First-principles data

According to DFT-r2SCAN, tetragonal BaHoFe₂O₅ (P4/mmm, tetragonal) (remark: 4f moments left out) has a magnetic moment of 0.00 μB/atom.